First-principles data

[r2SCAN+rVV10] H2MoO3Cl2 (Pmn21), point defect Nb_Mo, 1 out of 4 (remark: doubtful: it includes the strain energy of another functional's geometry): substitution energy = -0.3 eV
[MACE-MPA-0 (machine-learned potential)] D022 NbAl3, point defect Ge_Al (site 2 of 2), 1 out of 27: substitution energy = 0.4 eV